Calculated properties

formula & space group & case & functional & result \\
\hline
KHI2 & I4/mcm & - & DFT-PBEsol & min. optical phonon freq. at Γ (imag. as negative) 26.22 cm^-1; one-third of the trace of the high-frequency dielectric tensor 3.662; static refractive index n(0) averaged over directions 1.914; refractive index difference n_e − n_o -0.307 \\
AgCuIn2Ni2 & P3m1, No. 156 & -3% (11-20) biaxial strain & SevenNet-l3i5 (machine-learned potential) & atomic volume 15.3 Å3/atom \\
GeNaP & R3m, No. 160 & - & DFT-HSE06 & calculated minimum direct band gap 2.173 eV \\
Pb2Se3Zn & P-3m1, No. 164 & - & DFT-HSE06 & calculated VBM–CBM gap 0.26 eV \\